Mo4SSe7 (P3m1, #156), (0001) biaxial strain, ε = -1.5% | LDA | mean electron mass 0.52 m_e
pyrite-type PtSb2 (Pa-3) | PBE | density of states within about 0.4 eV of the Fermi level 0.201 states/eV per atom | shear modulus (Hill average) 56.82 GPa | Young's modulus (Hill average) 143.8 GPa | elastic constant C11 205.4 GPa | elastic constant C12 50.23 GPa | elastic constant C44 46.04 GPa; vs experimental value: C11 = 260 GPa (pyrite, single crystal, 298 K, ultrasonic pulse-echo), C12 = 68 GPa (pyrite, single crystal, 298 K, ultrasonic pulse-echo), C44 = 59 GPa (pyrite, single crystal, 298 K, ultrasonic pulse-echo)
NaFeO2 (C2/m, #12), (001) biaxial strain, ε = +0.75% | LAK | largest spin moment on one atom 4.127 μB; vs experimental value: unstrained NaFeO2 (β, Pna21): ordered moment = 4.2 μB (for Fe, 290 K)
Mg3ZnO4 (C2/m), +0.5% biaxial strain in the (001) plane | PET-OMat-S (machine-learned potential) | energy relative to the unstrained cell 0.434 meV/atom | mean in-plane stress, positive in tension 1.427 GPa
BaSrCd4As4 (P-3m1, #164) | GLLB-SC | calculated smallest direct gap 0.722 eV
SrTi2B2O7 (R32, #155) | r²SCAN | net moment 0.2 μB/atom
Ga3PAs2 (P6_3mc, #186) | PBEsol | hole mass (harmonic mean over directions) 0.135 m_e
Pb2LaNbO6 (Pmm2, #25) | SCAN | calculated band gap 2.0 eV
GaAlN2 (P-6m2, #187) | PBEsol | hole mass (harmonic mean over directions) 0.450 m_e
MnCr2Te4 (C2/m, #12) | MACE-MPA-0 (machine-learned potential) | lowest optical phonon at the zone centre (negative if imaginary) 67.36 cm⁻¹
TiNiGe2 (Pmn2_1, #31) | LDA | volume 14 Å³/atom
MnCd2Ge (P-42m, #111) | PBE | largest spin moment on one atom 3.810 μB